Task: estimate the HSE06 result for Li on Ga's site next to Mg on Ga's site in wurtzite GaN in P63mc (charge -1, spin 1, about Cs symmetry, nucleus: Ga with 4 N at 1.92 to 1.96 Å, 1.92 Å from the atom with the most spin, mean of 2 alike) (remark: the isotropic part lacks core polarization).
Answer: gallium-69 contact hyperfine constant -51.6 MHz and ⁶⁹Ga anisotropic hyperfine parameter b (A∥ = a + 2b) -0.62 MHz